First-principles data

Task: estimate the rev-vdW-DF2 result for the surface step CHC(CF₃)O* + O* → CC(CF₃)O* + OH* on the (0001) face of ruthenium (remark: not checked against measurements).
Answer: reaction energy relative to isolated adsorbed species, without coadsorbate interactions 0.57 eV

Task: estimate the rev-vdW-DF2 result for the bond scission of adsorbed WCl₂ that gives WCl* and Cl* on tungsten (110) (remark: this method puts whole depositions too far uphill).
Answer: reaction energy relative to isolated adsorbed species, without coadsorbate interactions 0.08 eV

Q: What does optB88-vdW//r2SCAN+rVV10 give for the reaction O-H* + RuCp2 → O-Ru(C5H5)* + CpH (RuCp2 = bis(cyclopentadienyl)ruthenium) on a-WO₃ with 4.1 OH/nm² (W native oxide model) (A = 1.46 nm² per cell) (remark: not checked against measurements; one patch of a glass that a learned potential made)?
A: The final-state energy with products adsorbed, relative to reactants at infinite separation is -0.32 eV.

Task: estimate the rev-vdW-DF2 result for Al(C₂H₅)I* → Al(C₂H₅)* + I* on the Al-terminated Al₃Ta(110) surface (remark: this method puts whole depositions too far uphill).
Answer: reaction energy relative to isolated adsorbed species, without coadsorbate interactions 0.33 eV